Task: estimate the CCSD(T)//ωB97X-D3(BJ) result for the gas-phase dissociative electron attachment e⁻ + Si(NMe2)(OMe) → Si(NMe2) + OCH3⁻ (remark: not checked against measurements).
Answer: thermodynamic threshold energy at 0 K 3.07 eV

Q: What does ωB97M-V//ωB97X-D3(BJ) give for the gas-phase EI fragmentation pathway VOBr + e⁻ → VBr + O⁺ + 2e⁻ (remark: not checked against measurements)?
A: The thermodynamic threshold energy at 0 K is 20.08 eV.

Q: What does CCSD(T)//ωB97X-D3(BJ) give for the loss of I⁻ from AlHI2 on gas-phase electron attachment to leave neutral AlHI (remark: not checked against measurements)?
A: The thermodynamic threshold energy at 0 K is 0.51 eV.

Task: estimate the ωB97M-V//ωB97X-D3(BJ) result for the gas-phase dissociative electron attachment e⁻ + B(allyl)Cl2 → B(allyl)Cl + Cl⁻ (remark: not checked against measurements).
Answer: thermodynamic threshold energy at 0 K 0.95 eV

Q: What does CCSD(T)//ωB97X-D3(BJ) give for the loss of F⁻ from CH2FCF2 on gas-phase electron attachment to leave neutral CH2FCF (parent molecule: 1,1,2-trifluoroethyl radical) (remark: not checked against measurements)?
A: The thermodynamic threshold energy at 0 K is 1.19 eV.

Q: What does B2GP-PLYP-D3(BJ)//ωB97X-D3(BJ) give for the gas-phase dissociative electron attachment e⁻ + GeF4(OMe2) → GeF3(OMe2) + F⁻ (remark: not checked against measurements)?
A: The thermodynamic threshold energy at 0 K is 1.90 eV.

Q: What does PBE0-D3(BJ)//ωB97X-D3(BJ) give for the gas-phase dissociative ionization e⁻ + SnH3(OMe) → SnH3 + OCH3⁺ (rearranged) + 2 e⁻ (remark: not checked against measurements)?
A: The thermodynamic threshold energy at 0 K is 10.43 eV.

Q: What does B2GP-PLYP-D3(BJ)//ωB97X-D3(BJ) give for the gas-phase dissociative ionization e⁻ + SiH2(SiMe3) → SiH(SiMe3) + H⁺ + 2 e⁻ (remark: not checked against measurements)?
A: The thermodynamic threshold energy at 0 K is 16.71 eV.